Task: estimate the DFT-PBE result for a boron dopant on a gallium site (site 2 of 2) in GaAl₂N₃ in P3m1 (site fraction 1/8).
Answer: substitution energy 0.32 eV

Q: What does DFT-PBEsol give for a cadmium dopant on a tin site in IrSn₂ in Fm-3m (site fraction 1/16) (remark: doubtful)?
A: The substitution energy is 0.57 eV.

Q: What does SevenNet-l3i5+D3(BJ) (machine-learned potential) give for an antimony dopant on a selenium site in Mg₆S₅Se in P3m1 (site fraction 1/4)?
A: The substitution energy is 2.70 eV.

Q: What does vdW-DF-cx give for a hydrogen dopant on an oxygen site in magnesite (magnesium carbonate) in R-3c (site fraction 1/18) (remark: doubtful: it includes the strain energy of another functional's geometry)?
A: The substitution energy is 5.86 eV.

Q: What does PET-OMat-S (machine-learned potential) give for a tungsten dopant on a molybdenum site (site 2 of 2) in δ-molybdenum mononitride in P6₃mc (site fraction 1/16)?
A: The substitution energy is 0.42 eV.

Q: What does DFT (r2SCAN) give for Ti substituting for Hf in HfMo2 in Fd-3m (1 in 8) (remark: doubtful: it includes the strain energy of another functional's geometry)?
A: The substitution energy is 0.56 eV.

Q: What does DFT (r2SCAN) give for a hafnium dopant on a zirconium site (site 3 of 3) in Zr₅Al₂C₃ in C2/m (site fraction 1/15)?
A: The substitution energy is -0.03 eV.

Q: What does PBE+D3(BJ) give for a phosphorus dopant on a silicon site in 3C-silicon carbide in F-43m (site fraction 1/16) (remark: doubtful: it includes the strain energy of another functional's geometry)?
A: The substitution energy is 1.74 eV.

Q: What does DFT-PBEsol give for a phosphorus dopant on a carbon site (next to 4 Nb and 2 Ta) in Ta₂NbC₃ in I4/mmm (site fraction 1/15)?
A: The substitution energy is 1.62 eV.

Q: What does PET-OMat-S (machine-learned potential) give for Nb substituting for Zr in ZrTiN2 in R-3m (1 in 7)?
A: The substitution energy is 1.43 eV.

Q: What does SevenNet-l3i5 (machine-learned potential) give for a titanium dopant on a hafnium site (site 4 of 5) in Hf₅NbCN₅ in P3m1 (site fraction 1/15)?
A: The substitution energy is 0.28 eV.

Task: estimate the DFT-PBEsol result for a lead dopant on a tin site in Si₂GeSn in P3m1 (site fraction 1/9).
Answer: substitution energy 0.70 eV

Q: What does DFT-PBE give for a chlorine dopant on a selenium site in Pd₂Te₂SeS in Pm (site fraction 1/4)?
A: The substitution energy is -0.11 eV.

Task: estimate the MACE-MPA-0 (machine-learned potential) result for a mercury dopant on a gold site in AuBeSb in Cmc2₁ (site fraction 1/8).
Answer: substitution energy 0.91 eV

Q: What does DFT-PBE give for Cd substituting for Mg in MgZnGe2O6 in R3 (1 in 4)?
A: The substitution energy is 3.99 eV.

Q: What does optB88-vdW give for Hf substituting for Nb in NbPt2Si3 in Pmc21 (1 in 4) (remark: doubtful: it includes the strain energy of another functional's geometry)?
A: The substitution energy is -0.02 eV.

Task: estimate the DFT (r2SCAN) result for V substituting for Ti in TiSi2TaC4 in P3m1 (1 in 4) (remark: doubtful: it includes the strain energy of another functional's geometry).
Answer: substitution energy 0.73 eV

Q: What does r2SCAN+D3(BJ) give for Cl substituting for S in 2H-SnS2 in P-3m1 (under +1.6% of biaxial strain in the (0001) plane, 1 in 18)?
A: The substitution energy is -0.17 eV.

Task: estimate the DFT (r2SCAN) result for a lead dopant on a tantalum site in TaNbC₂ in P3m1 (site fraction 1/9) (remark: doubtful: it includes the strain energy of another functional's geometry).
Answer: substitution energy 4.10 eV

Task: estimate the PET-OMat-S (machine-learned potential) result for a lithium dopant on a copper site in CuZnAl₄ in I422 (site fraction 1/4).
Answer: substitution energy 0.36 eV

Q: What does PET-OMat-S (machine-learned potential) give for Ca substituting for Cs in CsCdF3 in R-3m (under +3% of biaxial strain in the (111) plane (on the ordered crystal's own axes), 1 in 8)?
A: The substitution energy is -1.22 eV.

Q: What does SevenNet-0 (machine-learned potential) give for a germanium dopant on a gallium site in ScInGa₂O₆ in P-3m1 (site fraction 1/6)?
A: The substitution energy is 1.32 eV.

Task: estimate the SevenNet-l3i5 (machine-learned potential) result for a gallium dopant on a zinc site (site 2 of 5) in HgZn₅SeTe₅ in P3m1 (site fraction 1/15).
Answer: substitution energy 0.36 eV

Task: estimate the optB88-vdW result for a lead dopant on a gallium site (site 4 of 8) in Ga₈As₇Sb in Cm (site fraction 1/24) (remark: doubtful: it includes the strain energy of another functional's geometry).
Answer: substitution energy 1.34 eV